First-principles data

Li₄Ta₃TeO₁₂ (P1), (110) surface / r2SCAN / surface energy per unit area: 0.69 J/m2
aluminum monosulfide (R3m), (11-20) surface / r2SCAN / surface energy per unit area: 0.87 J/m2
K3SbO4 (P2/c), (10-1) surface / r²SCAN+rVV10 / surface energy per unit area: 0.46 J/m2
geikielite (magnesium titanate), (01-12) surface / r²SCAN+rVV10 / surface energy per unit area: 1.54 J/m2
ThRhSi₃ (I4mm), (101) surface / r2SCAN / surface energy per unit area: 1.58 J/m2
MnPd₅ (P-62m), (11-21) surface / r2SCAN / surface energy per unit area: 1.61 J/m2
BaSrSmSbO₆ (F-43m), (100) surface / r2SCAN / surface energy per unit area: 1.10 J/m2
La2Te (Pnma), (112) surface / r²SCAN+rVV10 (remark: perhaps lowered by a distortion) / surface energy per unit area: 0.76 J/m2
Ti₆ON₂ (P4₂/mnm), (112) surface / r2SCAN / surface energy per unit area: 2.46 J/m2
Lu₂MgS₄ (Fd-3m), (311) surface / r2SCAN / surface energy per unit area: 0.85 J/m2
LaIr₂Al₂ (P4/nmm), (100) surface / r2SCAN / surface energy per unit area: 1.63 J/m2
TaZnAl (Cmcm), (100) surface / r2SCAN / surface energy per unit area: 2.24 J/m2
MgCd₂O₃ (Cmc2₁), (310) surface / r2SCAN / surface energy per unit area: 1.09 J/m2
La₃Sc₅O₁₂ (Ia-3d), (211) surface / r2SCAN / surface energy per unit area: 1.43 J/m2
Mn₃Fe₃(PO₄)₄ (P-1), (021) surface / r2SCAN / surface energy per unit area: 0.61 J/m2
YCrB₄ (Pbam), (110) surface / r2SCAN / surface energy per unit area: 2.98 J/m2
ZnGa₂GeN₄ (I-42m), (110) surface / r2SCAN / surface energy per unit area: 1.99 J/m2
Mn2FeTaO6 (R3), (0001) surface / r2SCAN / surface energy per unit area: 0.89 J/m2
LuPdGa₂ (Cmcm), (021) surface / r²SCAN+rVV10 / surface energy per unit area: 1.73 J/m2
ordered ZnSe₀.₇₅S₀.₂₅ (R3m), (11-20) surface / r2SCAN / surface energy per unit area: 0.43 J/m2
Al₁₁O₁₅N (P1), (001) surface / r2SCAN (remark: may be polar) / surface energy per unit area: 1.72 J/m2
Hf₂BC (Cmcm), (101) surface / r2SCAN / surface energy per unit area: 2.14 J/m2
Hf₂ZrGaC (Cmcm), (001) surface / r2SCAN / surface energy per unit area: 2.12 J/m2
Li₃Mg₈Ag (C2/m), (001) surface / r2SCAN / surface energy per unit area: 0.80 J/m2